Simulation summary

[the study of a defect (r2SCAN, against HSE06's band edges)] pyrochlore Sc2Si2O7 (Fd-3m), interstitial Al: ΔHf of the defect at EF = E_VBM + Eg/2 in its most favorable growth limit = 3.44 eV, energy to form the interstitial from its elemental reservoir at a mid-gap Fermi level = 1.94 eV
[r2SCAN+rVV10] trigonal InAlN2 (P3m1, #156), (01-13) facet (remark: may be polar): surface energy per unit area = 2.1 J/m2